Al4AsP2Sb (P-4m2, no. 115)
functional: PBEsol
C33: 106.9 GPa
C44: 48.94 GPa
Poisson's ratio from the Hill-averaged bulk and shear moduli: 0.275
HV (empirical estimate): 5.842 GPa
aggregate compressional wave velocity VP: 6.141 km/s
aggregate shear-wave velocity VS: 3.420 km/s

C2GaSnV4 (P-6m2, no. 187)
functional: PBEsol
C33: 305.0 GPa
C44: 124.7 GPa
Poisson's ratio from the Hill-averaged bulk and shear moduli: 0.243
aggregate compressional wave velocity VP: 6.863 km/s
aggregate shear-wave velocity VS: 3.997 km/s
Debye temperature from elastic constants: 571.7 K

Li2ScGaTe4 (I-4)
functional: PBEsol
C33: 35.94 GPa
C44: 9.03 GPa
Poisson's ratio from the Hill-averaged bulk and shear moduli: 0.381
aggregate compressional wave velocity VP: 2.910 km/s
aggregate shear-wave velocity VS: 1.276 km/s
Debye temperature from elastic constants: 136.3 K

HfPtSr (P4/nmm, no. 129)
functional: HSE06
C33: 56.53 GPa
C44: 21.49 GPa
Poisson's ratio from the Hill-averaged bulk and shear moduli: 0.296
aggregate compressional wave velocity VP: 3.105 km/s
aggregate shear-wave velocity VS: 1.671 km/s
Debye temperature from elastic constants: 183.9 K